compound & symmetry & system & method & remark & result & measured \\
\hline
Cd$_{2}$HgS$_{2}$Te & P3m1, No. 156 & (11$\bar{2}$0) slab, 8.6 Å thick film & DFT (LDA) & - & E$_{vac}$ − E$_{VBM}$ 5.77 eV & - \\
rock-salt AgCl & Fm$\bar{3}$m, No. 225 & (001) slab, 16.6 Å thick film & DFT-PBEsol & - & E$_{vac}$ − E$_{VBM}$ 5.51 eV & AgCl (Fm-3m): ionisation energy = 6 eV (photoemission threshold) \\
ordered Cd$_{0.5}$Hg$_{0.5}$Te & R3m, No. 160 & Au replacing Hg (AuHg), substitution level 1/7 & DFT-PBE & - & computed electronic gap between occupied and empty levels 0.000 eV & - \\
ScInGaAlO$_{6}$ & R3, No. 146 & neutral Ga-on-Sc antisite defect (GaSc), supercell size: 40 atoms & DFT-PBEsol & - & mean outward relaxation of the nearest neighbours around the defect -0.067 Å; maximum host-atom displacement Δr$_{max}$ 0.088 Å & - \\
Al3GaP4 & P-43m & - & PBEsol+D3(BJ) & - & Γ-point frequency of the computational cell's topmost phonon branch 447.3 1/cm; mixing enthalpy with respect to F$\bar{4}$3m AlP and F$\bar{4}$3m GaP 1.969 meV/atom & - \\
Hf2Sn2Se3S5 & Cm & sheet, 2 layers & r2SCAN+rVV10 & doubtful: the gap is so narrow that the bands may be crossed or inverted & computed direct band gap 0.224 eV & - \\
SrCu2Ga & R-3m & (11-20) surface, 6.3 Å film & DFT-PBEsol & - & surface energy per unit area 1.06 J m-2 & - \\
Cs$_{3}$Rb$_{5}$Pb$_{2}$Cl$_{12}$ & R32, No. 155 & - & PET-MAD-S 1.6+D3(BJ) (machine-learned potential) & - & polycrystalline transverse sound velocity 1.579 km/s; Debye characteristic temperature from elastic data 160.3 K & - \\
HfZr$_{2}$TiO$_{8}$ & I$\bar{4}$, No. 82 & - & mBJ & - & computed VBM–CBM gap 4.30 eV & - \\
Fe6AsP2 & P-6 & - & DFT-r2SCAN & doubtful: it includes the strain energy of another functional's geometry & mixing enthalpy with respect to P$\bar{6}$2m Fe$_{2}$P and P$\bar{6}$2m Fe$_{2}$As -2.730 meV/atom & - \\
rutile-type IrO$_{2}$ & - & - & DFT-PBE & - & enthalpy of formation -0.80 eV/atom & formation enthalpy = -242.7 kJ/mol (298.15 K) \\
BaZrAg2Sb4 & P4mm & W substituting for Zr, 1 in 4 & DFT (LDA) & - & electronic density of states near the Fermi level (within about 0.4 eV) 0.430 states/eV per atom & - \\
Si$_{7}$C & R3, No. 146 & Al replacing C (AlC), substitution level 1/4 & DFT-r2SCAN & - & a 8.972 Å; unit-cell edge length c 5.659 Å; avg. dopant–NN distance (4 neighbors) 2.448 Å; ΔV$_{atom}$/V$_{atom}$ 3.600 % & - \\
WV$_{3}$S$_{4}$Te$_{4}$ & P3m1, No. 156 & I replacing Te (I$_{Te}$) (site 3 of 4), doped with 25% iodine & rVV10 & - & electronic density of states near the Fermi level (within about 0.4 eV) 0.458 states/eV per atom; near-E$_{F}$ spin polarization -20.41 %; total magnetic moment per cell 1.734 Bohr magnetons; largest on-site spin moment 0.784 Bohr magnetons & - \\
Ag$_{4}$WO$_{4}$ & I4/mmm, No. 139 & (110) slab, 9.9 Å thick film & DFT-r2SCAN & - & EA 3.77 eV & - \\
NbW3 & Cmmm & (010) surface, 6.8 Å film & DFT-r2SCAN & - & computed VBM–CBM gap 0.00 eV & - \\
W$_{2}$Mo & I4/mmm, No. 139 & (001) slab, 4.7 Å thick film & DFT-PBEsol & - & electronic density of states near the Fermi level (within about 0.2 eV) 2.016 states/eV per atom & - \\
W$_{3}$MoSe$_{4}$Te$_{4}$ & Cm, No. 8 & neutral Se self-interstitial (Se$_{i}$), 24-site supercell, all Δμ = 0 relative to the elemental phases & PET-OMat-S+D3(BJ) (machine-learned potential) & - & formation energy 2.87 eV & - \\
Ga2S2Te & I41md & Hg substituting for Ga, 1 in 12 & PBE+D3 & doubtful: it includes the strain energy of another functional's geometry & energy of substitution 2.00 eV & - \\
TiNbO4 & I-4m2 & - & DFT-r2SCAN & - & magnetic moment 0.13 μB/atom & - \\
MnSe & C2/m, No. 12 & I replacing Se (ISe), +2% (11$\bar{2}$0) epitaxial strain, dopant fraction 1/18 & DFT-PBEsol & doubtful & total magnetic moment per cell 0.000 Bohr magnetons; largest on-site spin moment 4.083 Bohr magnetons & - \\
ilmenite-type CoTiO$_{3}$ & - & (0001) slab, 18.4 Å thick film & DFT-PBEsol & - & magnetic moment 0.60 μB/atom & - \\
chalcopyrite CdSnAs$_{2}$ & - & (110) slab, 6.5 Å thick film & DFT-PBEsol & - & EA 4.73 eV & CdSnAs2 (I-42d): electron affinity = 4.9 eV \\
LuNi$_{2}$B$_{2}$C & I4/mmm, No. 139 & (100) slab, 3.4 Å thick film & DFT-r2SCAN & - & avg. NN distance r$_{NN}$ 1.797 Å; separation of the film's two opposite outermost atomic planes 1.995 Å; shortest interatomic distance d$_{min}$ 1.473 Å & - \\